Crystal	Space group	Case	Theory	Result
Ag2Cu2O3	#141	at 3 gigapascals	PBEsol+DMFT	largest paramagnetic-state d-shell local moment at long times 0.821 Bohr magnetons; largest instantaneous d-shell moment m_inst 0.936 Bohr magnetons
Rb2NbBr2I4	C2/m	+1.5% uniaxial strain along [100], other dimensions held	PBEsol+DMFT	largest paramagnetic-state d-shell local moment at long times 0.983 Bohr magnetons; largest instantaneous d-shell moment m_inst 1.721 Bohr magnetons
Mn8V3CrIr4	#221	-	PBEsol+DMFT	largest paramagnetic-state d-shell local moment at long times 3.448 Bohr magnetons; largest instantaneous d-shell moment m_inst 3.733 Bohr magnetons
PbNiBiF	P4/nmm	+1.5% uniaxial strain along [001]	PBEsol+DMFT	largest paramagnetic-state d-shell local moment at long times 0.129 Bohr magnetons; largest instantaneous d-shell moment m_inst 0.979 Bohr magnetons; mass enhancement m*/m 1.425
La2MnZnAs2S2	#115	-	PBEsol+DMFT	largest paramagnetic-state d-shell local moment at long times 4.572 Bohr magnetons; largest instantaneous d-shell moment m_inst 4.623 Bohr magnetons
HfTiMoPd	#99	-	PBEsol+DMFT	largest paramagnetic-state d-shell local moment at long times 0.085 Bohr magnetons; largest instantaneous d-shell moment m_inst 1.733 Bohr magnetons; mass enhancement m*/m 1.109
Ti2PdNi3Al2	#156	+2% [1-100] uniaxial strain	PBEsol+DMFT	largest paramagnetic-state d-shell local moment at long times 0.155 Bohr magnetons; largest instantaneous d-shell moment m_inst 1.624 Bohr magnetons; mass enhancement m*/m 1.192
Mn2Fe3Co3	#166	-	PBEsol+DMFT	largest paramagnetic-state d-shell local moment at long times 1.040 Bohr magnetons; largest instantaneous d-shell moment m_inst 2.141 Bohr magnetons; mass enhancement m*/m 1.852